SrLaMn₄O₇ in P2₁
functional: PBE+U
heat of formation: -2.5 eV per atom

TaWSSe3 in P3m1
functional: PBE+D3(BJ)
heat of formation: -0.7 eV per atom

Au₂Ag₂SnSb in Pmm2
functional: PBE
heat of formation: 0.0 eV per atom

SnSi5Ge6 in Cm
functional: SevenNet-l3i5 (machine-learned potential)
heat of formation: 0.0 eV per atom

TaNbSe₅ in I4mm
functional: LDA
remark: doubtful: it includes the strain energy of another functional's geometry
heat of formation: -0.2 eV per atom

GeS in Cmcm
functional: LDA
heat of formation: -0.4 eV per atom
experiment: GeS (Pnma): formation enthalpy -69 kJ/mol (298 K)

NbV2Si6 in C222
functional: TPSS
remark: doubtful: it includes the strain energy of another functional's geometry
heat of formation: -0.6 eV per atom

Zr₄CrN₅ in I4/m
functional: LAK
remark: doubtful: it includes the strain energy of another functional's geometry
heat of formation: -1.6 eV per atom

NbP in P-6m2
functional: r²SCAN
heat of formation: -1.1 eV per atom

PdInSi in I4mm
functional: PW91
heat of formation: -0.1 eV per atom

Na₂Ni₂CS in P4mm
functional: PBE
remark: doubtful: it includes the strain energy of another functional's geometry
heat of formation: 0.0 eV per atom

Gd6Ni16Ge7 in Fm-3m
functional: PBE+U
heat of formation: -0.5 eV per atom

TaCu₂Al in P4mm
functional: r²SCAN
heat of formation: -0.1 eV per atom

Li2Mg2NP in R3m
functional: SevenNet-0 (machine-learned potential)
heat of formation: -0.6 eV per atom

Sc3GaAlN5 in Cm
functional: LDA
remark: doubtful: it includes the strain energy of another functional's geometry
heat of formation: -1.8 eV per atom

Fe₄Co in I4/mmm
functional: vdW-DF-C09
remark: doubtful: it includes the strain energy of another functional's geometry
heat of formation: 0.0 eV per atom